[RPBE] single Mn adatom on bare CoSi2(111), ending in a Si-Co-Si trilayer (remark: the same calculation in r2SCAN+rVV10 missed its lab check on metal adatoms): adatom adsorption energy E_ads (gas-phase atom as zero, negative if bound) = -3.929 eV
[HSE06+D3(BJ)//r2SCAN+rVV10] isolated Ni atom adsorbed on 1L-WSe2 at +3% biaxial strain (remark: the same calculation in r2SCAN+rVV10 missed its lab check on metal adatoms; the adatom is metastable, as it's lower once it enters or rearranges the surface): adatom adsorption energy E_ads (gas-phase atom as zero, negative if bound) = -2.049 eV
[DFT-PBEsol] isolated Bi adatom on Zr(0001) (remark: the same calculation in r2SCAN+rVV10 missed its lab check on metal adatoms): adatom adsorption energy E_ads (gas-phase atom as zero, negative if bound) = -4.401 eV
[RPBE] single In adatom on clean TiC(100) (remark: the same calculation in r2SCAN+rVV10 missed its lab check on metal adatoms): adatom adsorption energy E_ads (gas-phase atom as zero, negative if bound) = -1.686 eV
[RPBE] isolated Mo atom on Pt(111) precovered with 1/4 monolayer of S (remark: the same calculation in r2SCAN+rVV10 missed its lab check on metal adatoms; the adatom is metastable, as it's lower once it enters or rearranges the surface; the added element's arrangement is assumed): adatom adsorption energy E_ads (gas-phase atom as zero, negative if bound) = -4.000 eV
[RPBE] isolated F adatom on V(110) (remark: not checked against measurements; the program warned about an electronic state; the slab's magnetism may be an artefact): adatom adsorption energy E_ads (gas-phase atom as zero, negative if bound) = -5.554 eV
[DFT-PBEsol] single Al atom adsorbed on the Ir(111) surface at a biaxial tensile strain of 1.5% (remark: the same calculation in r2SCAN+rVV10 missed its lab check on metal adatoms): adatom adsorption energy E_ads (gas-phase atom as zero, negative if bound) = -4.861 eV
[r2SCAN+rVV10] a single In adatom on bare TaC(100) (remark: this method missed its lab check on metal adatoms): adatom adsorption energy E_ads (gas-phase atom as zero, negative if bound) = -2.417 eV
[r2SCAN+rVV10] single Ru adatom on Ni(111) with both in-plane lattice constants reduced by 1.5% (remark: this method missed its lab check on metal adatoms): adatom adsorption energy E_ads (gas-phase atom as zero, negative if bound) = -4.569 eV
[DFT-PBEsol] isolated Si adatom on Pd(100) (remark: not checked against measurements): adatom adsorption energy E_ads (gas-phase atom as zero, negative if bound) = -7.507 eV
[HSE06+D3(BJ)//r2SCAN+rVV10] a single Zr adatom on bare anatase TiO2(101) (remark: the same calculation in r2SCAN+rVV10 missed its lab check on metal adatoms; the adatom is metastable, as it's lower once it enters or rearranges the surface; the program warned about an electronic state): adatom adsorption energy E_ads (gas-phase atom as zero, negative if bound) = -5.618 eV
[r2SCAN+rVV10] a single Mo adatom on two layers of pseudomorphic Rh on Cu(111) (remark: this method missed its lab check on metal adatoms; the adatom is metastable, as it's lower once it enters or rearranges the surface; the adatom is partly embedded, or the surface buckles under it; probably depends on the cell's size; the slab's magnetism may be an artefact; the added element's arrangement is assumed): adatom adsorption energy E_ads (gas-phase atom as zero, negative if bound) = -5.781 eV